1. short-circuited Mo(110)/Pca2_1-Hf₀.₅Zr₀.₅O₂(001)/Mo(110) heterostructure, 8 cation planes thick, ordered alloy, bcc Mo strained to fit the film, abrupt single-domain model, polarization counted from cubic fluorite, with Ta in place of all the outermost cations and 1/2 O added for each outermost cation at its top interface, polarized away from the top interface, at the interface that the polarization points toward: r2SCAN+rVV10 (remark: not checked against measurements; the film reconstructed here) N_contacts/A for O(film)–Mo(electrode) 12.6 per nm², shortest contact distance between film O and electrode Mo atoms 2.09 angstrom, mean contact distance between the film's oxygen and the electrode's molybdenum atoms 2.19 angstrom, N_contacts/A for Zr(film)–Mo(electrode) 13.9 per nm², shortest contact distance between film Zr and electrode Mo atoms 2.79 angstrom, mean contact distance between the film's zirconium and the electrode's molybdenum atoms 3.17 angstrom